DFT results

Within hybrid DFT (HSE06), Co2Ru2WNb in Imm2 is found to have a ΔEf of 0.05 eV per atom. Within GW (G0W0 from PBEsol), In4SiS4 in Cc (+2% uniaxial strain along [010], other dimensions held) is found to have a calculated band gap of 0.96 eV. Within SCAN+rVV10, Cr6FePd5 in Immm is found to have a net magnetic moment μ of 1.62 Bohr magnetons per atom. Within rVV10, C12H16Cl2AuN4O2 in P-1 ((001) in-plane biaxial strain of +1.6%, no out-of-plane cell relaxation) (remark: doubtful: the average over energy may be far from the value at the Fermi level itself, and can even change the other way) is found to have an average DOS within approximately ±0.4 eV of the Fermi level of 0.074 states/eV per atom. GaZnAgS3 in Cm (-1% (001) biaxial strain) was studied in hybrid DFT (HSE06), where its unit-cell parameter a equals 12.86 Å, its b lattice parameter equals 3.783 Å, its c equals 5.730 Å, its ρ equals 4.486 g/cm3, its mean nearest-neighbour distance equals 2.317 Å and its shortest Zn–neighbor distance in the first coordination shell equals 2.301 Å. Ba2InP2 in Cmc21 was studied in DFT (r2SCAN), where its volume per atom equals 32.4 Å³ per atom. Within DD-RSH-CAM, WMnSrO6 in P312 is found to have a net magnetic moment μ of 0.33 Bohr magnetons per atom. Within DFT (LDA), ZnGeSe in P3m1 is found to have a volume per atom of 18.4 Å³ per atom. Within AM05, Mo5MgS8 in F-43m (lattice parameters set to MgMo5Se8 values) is found to have an average DOS within approximately ±0.4 eV of the Fermi level of 0.578 states/eV per atom. Within optB86b-vdW, SnGaMn in I4/mmm (AFM, alternating (001) planes) is found to have a calculated band gap of 0.00 eV. MnPdRhFe in I-4m2 was studied in DFT (PBEsol), where its average DOS within approximately ±0.2 eV of the Fermi level equals 0.748 states/eV per atom, its average Fermi velocity equals 3.091 10⁵ m/s, its spin polarisation in the vicinity of the Fermi level equals 34.82 % and its largest local magnetic moment (spin contribution) equals 3.309 μ_B. Within rev-vdW-DF2, rhenium tetrachloride in Cmmm is found to have a largest local magnetic moment (spin contribution) of 1.228 μ_B. Within mBJ, Bi2SrO6 in P-31m (+2% uniaxial deformation along [11-20]) is found to have a calculated band gap of 2.44 eV. When unstrained Bi2SrO6 (P-31m) is measured, the optical gap is 2.0 eV (diffuse reflectance). Within DFT (r2SCAN), NiCuO2 in Pmmm (-1% uniaxial deformation along [010]) is found to have an average DOS within approximately ±0.4 eV of the Fermi level of 0.497 states/eV per atom, an E_strained − E_unstrained of 0.684 meV per atom and a σ_uniaxial (tensile > 0) of -2.050 GPa. Within optB88-vdW, Co3Ni in P63/mmc is found to have a calculated band gap of 0.00 eV. Within HSE06+D3, C16H12N8O2 in P-1 is found to have a calculated band gap of 3.05 eV. NiMoV2 in P4/mmm was studied in DFT (PBEsol), where its ΔEf equals -0.08 eV per atom. barium iron tantalate in P4/mmm (+1.6% (001) biaxial strain) was studied in GAM (remark: not the ground state), where its net magnetic moment μ equals 0.47 Bohr magnetons per atom. Within MS-B86bl, MnNi2As in P4/mmm (remark: doubtful: it includes the strain energy of another functional's geometry) is found to have a ΔEf of -0.26 eV per atom. Within DFT (PBEsol), sodium orthoantimonate in I-43m (remark: without LO-TO splitting) is found to have a highest Γ-point phonon frequency of 681 1/cm. CmSe2 in Fm-3m was studied in hybrid DFT (HSE06), where its net magnetic moment μ equals 2.02 Bohr magnetons per atom. Ag3AuHg2O8 in P-1 was studied in optB88-vdW, where its calculated minimum direct band gap equals 0.867 eV. Within hybrid DFT (HSE06), MoCs2I3Br3 in P-3m1 (+2% (0001) biaxial strain) is found to have a largest local magnetic moment (spin contribution) of 1.807 μ_B. Within EAM (force field), Al4Cu3Pt in Im-3m (remark: without LO-TO splitting) is found to have a highest Γ-point phonon frequency of 322 1/cm.